DFT results

[r2SCAN+rVV10] methylated amorphous SiO2 (a model of SiOCH), with 2.8 Si-CH3 and 1.4 OH per nm², carrying the product of O-H* + Mo(NMe2)4 → O-Mo(NMe2)3* + HNMe2, H2 adsorbed, 1.45 nm² cell (remark: a bond of the adsorbed molecule is much longer than in the gas; one patch of a glass that a learned potential made; the slab may have a lower form): shortest distance from the molecule's H to the surface's Mo = 1.73 Å, elongation of the molecule's most stretched H-H bond on adsorption = 28 %, net Bader charge of the adsorbed molecule = -0.19 e